Computed values

With MACE-MPA-0 (machine-learned potential), we obtain for ZnTe (+1.5% biaxial strain in the (001) plane, other dimensions held) an energy relative to the unstrained cell of 4.048 meV/atom and a mean in-plane stress, positive in tension of 1.396 GPa. Calculations on Sn4CuAg11 (Fmm2) (-3% biaxial strain in the (010) plane) with PET-OMAD-S (machine-learned potential) yield an energy relative to the unstrained cell of 10.30 meV/atom and a mean in-plane stress, positive in tension of -2.934 GPa. With r²SCAN, we obtain for a nanosheet of WSeTe (+2.4% biaxial strain in its plane) an energy relative to the unstrained cell of 15.52 meV/atom and a mean in-plane stress, positive in tension of 2.908 N/m. Calculations on Sc2GeSiO7 (Cm) (-1.5% biaxial strain in the (001) plane) with GGA-PBEsol yield an energy relative to the unstrained cell of 3.394 meV/atom and a mean in-plane stress, positive in tension of -2.820 GPa. Calculations on CoMn (P4/mmm) (-3% biaxial strain in the (110) plane) with WC (remark: doubtful: it includes the strain energy of another functional's geometry) yield an energy relative to the unstrained cell of 32.73 meV/atom. Calculations on ordered In0.8Ga0.2P0.6Sb0.4 (R3m) (-4.5% biaxial strain in the (11-20) plane) with WC yield an energy relative to the unstrained cell of 36.85 meV/atom and a mean in-plane stress, positive in tension of -4.606 GPa. Calculations on HgTe (P3221) (+2% biaxial strain in the (0001) plane) with PBE+D3(BJ)-ATM+SOC yield an energy relative to the unstrained cell of 2.698 meV/atom and a mean in-plane stress, positive in tension of 0.686 GPa. With PET-OMat-S (machine-learned potential), we obtain for Ti8CN7 (Cmmm) (+2% biaxial strain in the (001) plane) an energy relative to the unstrained cell of 13.16 meV/atom and a mean in-plane stress, positive in tension of 10.33 GPa. With CHGNet 0.3.0 (machine-learned potential), we obtain for glaserite-type K1.5Na0.5CrO4 (-1% biaxial strain in the (10-10) plane) an energy relative to the unstrained cell of 0.405 meV/atom and a mean in-plane stress, positive in tension of -0.376 GPa. Calculations on Ga5InN6 (Cm) (+4.5% biaxial strain in the (001) plane) with GFN1-xTB (tight binding) yield an energy relative to the unstrained cell of 25.55 meV/atom and a mean in-plane stress, positive in tension of 6.375 GPa. With EAM (force field), we obtain for CuAl (P-6m2) (+1% uniaxial strain along [1-100]) an energy relative to the unstrained cell of 0.502 meV/atom and a uniaxial stress, positive in tension of 1.206 GPa. Calculations on Ni2CoSi6 (Immm) (-2.4% biaxial strain in the (001) plane, other dimensions held) with GFN1-xTB (tight binding) yield an energy relative to the unstrained cell of 13.78 meV/atom and a mean in-plane stress, positive in tension of -7.146 GPa. With GGA-PBEsol, we obtain for AlInO3 (R32) (-3% biaxial strain in the (0001) plane) an energy relative to the unstrained cell of 26.80 meV/atom and a mean in-plane stress, positive in tension of -13.66 GPa. With PET-OMat-S (machine-learned potential), we obtain for Ni4SiGe3 (Pm) (+3.6% shear strain between [001] and [100]) an energy relative to the unstrained cell of 5.471 meV/atom and a shear stress of 3.666 GPa. Calculations on WSiC2 (P3m1) (+2.25% biaxial strain in the (0001) plane) with PET-OMat-S (machine-learned potential) yield an energy relative to the unstrained cell of 14.63 meV/atom and a mean in-plane stress, positive in tension of 7.766 GPa. With GGA-PBEsol, we obtain for willemite-II Si3N4 (-4.5% biaxial strain in the (110) plane) an energy relative to the unstrained cell of 73.68 meV/atom and a mean in-plane stress, positive in tension of -28.74 GPa. Calculations on Ni2B (I4/mcm) (+2% biaxial strain in the (100) plane) with PET-OMAD-S (machine-learned potential) yield an energy relative to the unstrained cell of 7.876 meV/atom and a mean in-plane stress, positive in tension of 7.383 GPa. Calculations on WSnO5 (Pmc21) (+2% biaxial strain in the (100) plane) with GGA-PBE yield an energy relative to the unstrained cell of 4.360 meV/atom and a mean in-plane stress, positive in tension of 2.038 GPa. Calculations on InCoNb2S2 (Pm) (+1.5% biaxial strain in the (001) plane) with SevenNet-0 (machine-learned potential) yield an energy relative to the unstrained cell of 3.932 meV/atom and a mean in-plane stress, positive in tension of 2.467 GPa. With MACE-MPA-0 (machine-learned potential), we obtain for SiO2 (C2221) (-4.5% biaxial strain in the (100) plane) an energy relative to the unstrained cell of 19.11 meV/atom and a mean in-plane stress, positive in tension of -4.507 GPa. With GFN1-xTB (tight binding), we obtain for ordered Si0.125Ge0.875 (P-43m) (-2% biaxial strain in the (110) plane) an energy relative to the unstrained cell of 8.063 meV/atom and a mean in-plane stress, positive in tension of -2.691 GPa. Calculations on In2CuAgSe2S2 (P-4) (-1.6% biaxial strain in the (100) plane) with GGA-PBE yield an energy relative to the unstrained cell of 2.333 meV/atom and a mean in-plane stress, positive in tension of -0.856 GPa. Calculations on ordered In0.8Ga0.2As0.4Sb0.6 (Cm) (+0.75% biaxial strain in the (100) plane) with GGA-PBEsol yield an energy relative to the unstrained cell of 0.952 meV/atom and a mean in-plane stress, positive in tension of 0.674 GPa. With GGA-PBE, we obtain for Sc4YN5 (Immm) (-2% biaxial strain in the (100) plane) an energy relative to the unstrained cell of 13.94 meV/atom and a mean in-plane stress, positive in tension of -9.215 GPa. Calculations on Nb5N6 (P63/mcm) (-1.5% biaxial strain in the (10-10) plane) with PET-MAD-S 1.6 (machine-learned potential) yield an energy relative to the unstrained cell of 8.062 meV/atom and a mean in-plane stress, positive in tension of -7.928 GPa. Calculations on ordered Ta0.75Nb0.25Co2 (R3m) (+3% biaxial strain in the (0001) plane) with GGA-PBE (remark: doubtful) yield an energy relative to the unstrained cell of 29.16 meV/atom. Calculations on ordered In0.5Al0.5Sb (P3m1) (+2.4% biaxial strain in the (0001) plane, other dimensions held) with GGA-PBE yield an energy relative to the unstrained cell of 11.65 meV/atom and a mean in-plane stress, positive in tension of 2.183 GPa. Calculations on AlMgSe2I (P2/m) (+3.6% shear strain between [001] and [010]) with PET-MAD-S 1.6 (machine-learned potential) yield an energy relative to the unstrained cell of 1.485 meV/atom and a shear stress of 0.477 GPa. With GGA-PBEsol, we obtain for a sheet of Mo2SSe3 (+2% uniaxial strain in its plane, at right angles to a shortest lattice vector, other dimensions held) an energy relative to the unstrained cell of 4.138 meV/atom and a uniaxial stress, positive in tension of 2.310 N/m. With PET-MAD-S 1.6 (machine-learned potential), we obtain for Al2YLaO6 (I-42m) (-2.4% uniaxial strain along [100]) an energy relative to the unstrained cell of 6.318 meV/atom and a uniaxial stress, positive in tension of -8.156 GPa. Calculations on PX-phase TiPbO3 (+3.6% biaxial strain in the (001) plane, other dimensions held) with SevenNet-l3i5 (machine-learned potential) yield an energy relative to the unstrained cell of 9.700 meV/atom and a mean in-plane stress, positive in tension of 2.424 GPa. Calculations on ilmenite-type MnGeO3 (-2.4% uniaxial strain along [0001]) with rigid-ion Morse (force field) yield an energy relative to the unstrained cell of 4.514 meV/atom and a uniaxial stress, positive in tension of -5.745 GPa.